{"formula": "Li4NiWO6", "sg": "C2", "xc": "r2SCAN+U", "magnetic moment [μB/atom]": 0.17}
{"formula": "CsBa2Ni2H11", "sg": "I4/mmm", "xc": "r²SCAN", "electron density of states mass [m_e]": 0.76, "effective density of conduction states at 300 K [per cm³]": 1.7e+19, "distance to the next conduction band [eV]": 1.07, "hole mass [m_e]": 1.3, "hole density of states mass [m_e]": 6.7, "effective density of valence states at 300 K [per cm³]": 4.4e+20}
{"formula": "C18H17F3N2", "sg": "P-1", "xc": "r2SCAN+rVV10 shifted to the HSE06 gap", "refractive index at long wavelengths": 1.77, "electronic permittivity": 3.12, "refractive index at 589 nm": 1.84, "birefringence at long wavelengths": 0.280, "birefringence at 589 nm": 0.388, "Abbe number": 13}
{"formula": "C19H16N2", "sg": "P-1", "xc": "r2SCAN+rVV10", "electron mass (at 3° from a) [m_e]": 1.2, "electron mass (at 20° from the normal to the ac plane) [m_e]": 5.8, "electron mass (at 20° from c) [m_e]": 17}
{"formula": "Cd2OS", "sg": "I-42d", "xc": "r²SCAN", "shear modulus [GPa]": 16.5, "Young's modulus [GPa]": 46.3, "Poisson ratio": 0.41, "density [g/cm³]": 5.59, "hydrostatic bulk modulus [GPa]": 81.2, "universal anisotropy index": 2.1}
{"formula": "Sr2PdAg3Ga4", "sg": "P-4m2", "xc": "r²SCAN", "bulk modulus [GPa]": 65}
{"formula": "TlFeIrO6", "sg": "P312", "xc": "r2SCAN+U", "nearest neighbours (Ir–O) [Å]": 1.93, "nearest neighbours (Fe–O) [Å]": 1.99, "nearest neighbours (Tl–O) [Å]": 2.28}
{"formula": "HgIn2S4", "sg": "Fd-3m", "xc": "r²SCAN", "field gradient Vzz (Hg) [×10²¹ V/m²]": 0.00, "field gradient Vzz (In) [×10²¹ V/m²]": -2.07, "field gradient's asymmetry (In)": 0.00, "quadrupole coupling size (In) [MHz]": 38.6, "highest NQR line (In) [MHz]": 6.43, "field gradient Vzz (S) [×10²¹ V/m²]": 4.63}
{"formula": "AgHfVO5", "sg": "C2/c", "xc": "r²SCAN", "electrons per atom (filled shells, O 2p)": 4.9, "band centre from the valence band top (filled shells, O 2p) [eV]": -3.22}
{"formula": "BaMgPd2Ga2", "sg": "P-3m1", "xc": "r²SCAN", "nearest neighbours (Pd–Ga) [Å]": 2.57, "nearest neighbours (Mg–Pd) [Å]": 2.76, "nearest neighbours (Ba–Ga) [Å]": 3.48}
{"formula": "Ag3PO4", "sg": "C2/c", "xc": "r²SCAN", "elastic constant (C46) [GPa]": 6.6}
{"formula": "Ba2InGa2Sb4", "sg": "C2/m", "xc": "r2SCAN+rVV10", "electrons per atom (filled shells, Ba 5p)": 6.0, "band centre from the Fermi level (filled shells, Ba 5p) [eV]": -14.19, "electrons per atom (filled shells, In 5s)": 1.5, "band centre from the Fermi level (filled shells, In 5s) [eV]": -4.47, "electrons per atom (filled shells, In 5p)": 1.7, "electrons per atom (filled shells, Ga 4s)": 1.3}
{"formula": "CsTlSnCl6", "sg": "P312", "xc": "r2SCAN+rVV10", "electron mass (in the ab plane) [m_e]": 3.0, "electron mass (along c) [m_e]": 2.0}
{"formula": "MnRhPdIn", "sg": "I-4m2", "xc": "r²SCAN", "electrons per atom (filled shells, In 5s)": 1.2, "band centre from the Fermi level (filled shells, In 5s) [eV]": -6.60, "electrons per atom (filled shells, In 5p)": 2.3, "band centre from the Fermi level (filled shells, In 5p) [eV]": -3.73}
{"formula": "Y2SbO2", "sg": "I4/mmm", "xc": "r²SCAN", "bulk modulus [GPa]": 80}
{"formula": "CrRuIr2", "sg": "Pmm2", "xc": "r²SCAN", "states at Fermi level with spin-orbit coupling [per eV per atom]": 0.55, "cohesive energy with spin-orbit coupling [eV/atom]": 5.78}
{"formula": "Ca3Cu6Si2", "sg": "Im-3m", "xc": "r²SCAN", "formation energy [eV/atom]": -0.27}
{"formula": "Rb2KSnF8", "sg": "P2/m", "xc": "r2SCAN shifted to the HSE06 gap", "refractive index at 589 nm (along a)": 1.37, "refractive index at 589 nm (along b)": 1.38, "refractive index at 589 nm (along c)": 1.49}
{"formula": "Sr2Mg4InGe3", "sg": "P-4m2", "xc": "r²SCAN", "permittivity at 633 nm (ε1)": 10, "permittivity at 633 nm (ε2)": 12}
{"formula": "Pd4Au3Sn2", "sg": "C2/m", "xc": "r²SCAN", "reflectance (450 nm) [%]": 47, "reflectance (550 nm) [%]": 51, "reflectance (633 nm) [%]": 59, "reflectance (650 nm) [%]": 61}
{"formula": "Sr3GeO5", "sg": "P4/ncc", "xc": "HSE", "calculated band gap [eV]": 4.63}
{"formula": "Ti10ZnSb5", "sg": "I422", "xc": "r²SCAN", "permittivity at 633 nm (ε1)": 0.03, "permittivity at 633 nm (ε2)": 15}
{"formula": "AgPdRhO4", "sg": "Imma", "xc": "r²SCAN", "nearest neighbours (Pd–O) [Å]": 2.03, "nearest neighbours (Rh–O) [Å]": 2.04, "nearest neighbours (Ag–O) [Å]": 2.22}
{"formula": "Na2CaMnF6", "sg": "R3", "xc": "r2SCAN+U shifted to the HSE06 gap", "refractive index at long wavelengths": 1.40, "electronic permittivity": 1.97, "refractive index at 589 nm": 1.41, "birefringence at long wavelengths": 0.003, "birefringence at 589 nm": 0.003, "Abbe number": 84}